Computed values

Ti$_2$Pt [I4/mmm], neutral oxygen at an interstitial site (O$_\text{i}$), 27-atom simulation cell
functional: HSE06
density of states within about 0.4 eV of the Fermi level: 0.498 states/eV per atom

ordered Ga$_{0.4}$Al$_{0.6}$As$_{0.6}$Sb$_{0.4}$ [Imm2], (100) face, film thickness 8.3 Å
functional: r2SCAN
electron affinity: 4.0 eV

Cs3CdCl5 [I4/mcm], neutral Cl vacancy (6-fold site), 36-atom cell, from the pure elements
functional: AM05
remark: doubtful: it includes the strain energy of another functional's geometry
formation energy: 3.3 eV

MgLa3Al2 [P4/mmm], (110) surface, 7.9 Å film
functional: PET-MAD-S 1.6 (machine-learned potential)
surface energy: 0.9 J/m2

Pt$_8$Cu [I4/mmm]
functional: rev-vdW-DF2
density of states within about 0.4 eV of the Fermi level: 1.298 states/eV per atom

spinel manganese dioxide, neutral oxygen vacancy (VO), 24-atom supercell, O-rich conditions
functional: PBEsol
remark: not the ground state
formation energy: 3.4 eV

La$_3$Al$_2$ [P4/mbm], gallium atom occupying an aluminum lattice site (GaAl), Ga doping level: 25%
functional: PBEsol
density of states within about 0.4 eV of the Fermi level: 1.245 states/eV per atom

Hf$_4$Zr$_3$C$_7$ [Cm], boron atom occupying a carbon lattice site (BC) (site 4 of 7), 1-in-21 replacement
functional: r2SCAN
density of states within about 0.4 eV of the Fermi level: 0.153 states/eV per atom

Ca$_5$Ga$_3$ [Fmmm], neutral calcium vacancy (VCa) (site 1 of 3), 32-atom supercell, Ga-rich conditions
functional: r2SCAN
formation energy: 0.7 eV

ordered HfZr$_{0.5}$Ti$_{0.5}$N [Amm2], neutral hafnium on the zirconium site (HfZr), 24-atom supercell, elemental reference states
functional: SevenNet-l3i5 (machine-learned potential)
formation energy: 0.0 eV

Cs$_2$AuH$_5$ [I4mm], (100) face, film thickness 12.4 Å
functional: HSE06
distance between the film's outermost nuclei: 11.47 Å
shortest distance between two atoms: 1.625 Å

MgMnPd6 [I4mm], neutral Mg vacancy, 32-atom cell
functional: PBEsol
density of states within about 0.4 eV of the Fermi level: 0.918 states/eV per atom
spin polarisation near the Fermi level: 8.51 %
largest spin moment on one atom: 3.952 μB